Computed values

Compound & Space group & Case & Method & Remark & Result \\
\hline
TaSi2(10-12) slab with one In atom substituted at the Ta site 0.8 Å below its Si-terminated surface & - & In relaxes off the site & BEEF-vdW on rescaled rev-vdW-DF2 geometries & the same calculation in rev-vdW-DF2 missed its lab check on pure metals & substitution energy (In taken from gaseous InH3 minus 3/2 H2, Ta returned to solid Ta) -0.51 eV; segregation energy (from the like site 4.2 Å deep, negative if this site is favored) -3.13 eV \\
a shorted capacitor of wurtzite Al0.67Sc0.33N (0001) between Al(111) electrodes & - & 8 cation planes thick, ordered alloy with zigzag chains of the rarer cation, fcc Al strained to fit the film, abrupt single-domain model, with 1 N added for each outermost cation at its top interface, polarized away from the top interface & PBEsol on r²SCAN+rVV10 geometries & the same calculation in HSE06 missed its lab check; an electrode reconstructed & electron barrier (interface that the polarization points away from) 1.20 eV; electron barrier (interface that the polarization points toward) 0.75 eV; hole barrier (interface that the polarization points away from) 1.46 eV; hole barrier (interface that the polarization points toward) 1.90 eV \\
HfSiO4 & I41/amd & Ti on Hf's site next to interstitial H, charge +1, C1 symmetry, local vibrational mode: the 4th highest of 4, in a phonon gap & r²SCAN & - & share of the mode's kinetic energy (on the defect's H) 0.36; share of the mode's kinetic energy (on an O 0.99 Å from the defect's H) 0.32; share of the mode's kinetic energy (on a nearby Si) 0.21; angle of the motion from the c axis (for the defect's H) 22 degrees \\
NaAlGe & P4/nmm & r2SCAN structure & PBEsol & - & mean Fermi velocity 4.80 ×10⁵ m/s \\
gas-phase reaction CHCF → CCF + H & - & - & a collision-limit estimate on CCSD(T)//PBE0-D3(BJ) with Lindemann falloff & not checked against measurements; a large T1 diagnostic; the program warned about an electronic state & log10 of an upper bound on the rate constant in s⁻¹ (300 °C, in 100 Pa of N2) -36.8 \\
LiF(100) & - & reaction Li* + F* + C2H6(g) → Li(C2H5)* + HF(g) at a top Li atom (originally bonded to 5 F), 1.18 nm² cell & r²SCAN+rVV10 & not checked against measurements & reaction energy of the ligand's uptake 3.85 eV \\
single Hf atom on unsupported graphene with one V_C point defect & - & where it lands & r²SCAN+rVV10 & this method missed its lab check & distance from the sheet's mid-plane 1.52 Å \\
a Ge dangling bond (backed by two Ge and one Si) near the interface of SiO2 on relaxed Si0.25Ge0.75(001) & - & 0.5 Å into the Si0.25Ge0.75 from interface 2, total charge 0, reaction: Ge• + H2 → Ge-H + H & r²SCAN+rVV10 + transition-state theory with a kT/h prefactor & one path at one site in one model; the released atom ends up bonded, not free; the same calculation in HSE06 missed its lab check & log10 of the zero-point-corrected reverse rate per second (at 125 °C) 2.5; log10 of the zero-point-corrected reverse rate per second (at 400 °C) 7.0 \\
aqueous [MoO2(C2H3O2)(C2H4O2)(OH)(H2O)] & - & distorted octahedral, singlet, ligand bound by 2 carboxyl O, protonated at carboxyl O; ligand, in any protonation state: acetate & B3LYP-D4/C-PCM with no outer waters & - & highest harmonic wavenumber 3816 cm-1 \\
wurtzite ZnO & P63mc & Sb on Zn's site, with the pure elements as reservoirs & r²SCAN with HSE06 band edges & not checked against measurements & formation energy with Fermi level in mid gap 1.51 eV; most stable charge with Fermi level in mid gap 2 e \\
unsupported orthorhombic GeO2(110) film (α-PbO2 type, Pbcn, 3 cation layers) & - & indexed on a 4.3 × 5.3 × 4.8 Å cell, bare & r²SCAN+rVV10 & not checked against measurements & mean bond length of O bound to 2 cations (at the surface) 1.81 Å; mean Bader charge of O bound to 2 cations (at the surface) -1.20 e; mean bond length of O bound to 3 cations (at the surface) 1.89 Å; mean Bader charge of O bound to 3 cations (at the surface) -1.27 e \\
the gas-phase reaction BH → B + H & - & - & ωB97M-V//PBE0-D3(BJ) & not checked against measurements & bond dissociation enthalpy at 298 K 347.3 kJ/mol; Gibbs energy of reaction at 298 K and 1 bar 319 kJ/mol; Gibbs energy of reaction at 500 K and 1 bar 298 kJ/mol; Gibbs energy of reaction at 700 K and 1 bar 277 kJ/mol \\